Crystal & Symmetry & Case & Functional & Remark & Energy given off on taking up O2 [eV per molecule] \\
\hline
La3ThAs4 & Cmmm & species: O2, start: crystal & DFT (r2SCAN) & the crystal is unstable & 9.91 \\